r²SCAN predicts that Y4C2SeS (R3m) has an a-axis lattice constant of 3.709 Å, a unit-cell edge length c of 79.49 Å, a D_calc of 5.162 g/cm^3 and a mean distance to the closest neighbouring atom of 2.618 Å.
HSE12 predicts that GdAsO4 (I41/a) has a hole conductivity effective mass (directional harmonic mean) of 1.741 mₑ and a largest atomic spin magnetic moment of 6.956 μ_B.
PBEsol predicts that monoclinic AgCNS (under +4.5% shear between [100] and [010]) (remark: doubtful: it relaxed to a cell whose proportions differ from the given one's by over 8%) has a hole conductivity effective mass (directional harmonic mean) of 1.067 mₑ, a total energy per atom referenced to zero strain of 1.838 meV per atom and a shear stress σs of 0.751 GPa.
OFR2 gives Cu2SnGeO6 (Pmm2) ((001) in-plane biaxial strain of -1%) an electronic DOS in a window of about ±0.2 eV centered on the Fermi energy of 0.468 states/eV per atom.
PBEsol predicts that ZnSnO2 (Pmmn) has a lowest q = 0 optical phonon frequency ν_opt (minus sign if imaginary) of -47.60 cm-1.
PBEsol gives Rb2GeBr3Cl2I (P1) a volume per atom of 32 Å³ per atom.
AK13 predicts that Cu2HgSiS4 (I-42m) has a median optical excitation energy of 4.862 eV.
PET-OMat-S (machine-learned potential) predicts that NbNiSi3 (Cmmm) has a volume per atom of 14 Å³ per atom.
HSE06+D3(BJ) gives C10H10AgN2S8 (P-1) a volume per atom of 13 Å³ per atom.
r²SCAN gives Co2PdPtFe8 (C2/m) a volume per atom of 12 Å³ per atom.
PBEsol predicts that ZrMnIr (Imma) (+0.75% biaxial strain in the (001) plane) has a net spin moment of 0.0 Bohr magnetons per atom.
PBEsol predicts that ZrPt3 (I4/mmm) has an electronic DOS in a window of about ±0.2 eV centered on the Fermi energy of 0.444 states/eV per atom, a mean Fermi velocity ⟨vF⟩ of 4.158 10⁵ m/s, a G_VRH of 106.2 GPa, an aggregate Young's modulus Y (VRH) of 278.4 GPa, a single-crystal elastic constant C11 of 341.1 GPa and a single-crystal elastic constant C12 of 198.5 GPa.
PBEsol predicts that PdO2F (C222_1) ((010) in-plane biaxial strain of -3%) has a volume per atom of 11 Å³ per atom.
PET-MAD-S 1.6 (machine-learned potential) gives LaAgPb (P6_3mc) a G_VRH of 26.18 GPa, an aggregate Young's modulus Y (VRH) of 68.55 GPa, a single-crystal elastic constant C11 of 100.3 GPa, a single-crystal elastic constant C12 of 61.20 GPa, a single-crystal elastic constant C13 of 37.14 GPa and a single-crystal elastic constant C33 of 79.01 GPa.
r2SCAN+SOC predicts that InSbS3 (P3m1) (lattice parameters set to InSbSe3 values) has a hole conductivity effective mass (directional harmonic mean) of 0.793 mₑ.
MACE-MPA-0 (machine-learned potential) predicts that PbBeSTe (R3m) (at p = 0.5 GPa) has a volume per atom of 24 Å³ per atom.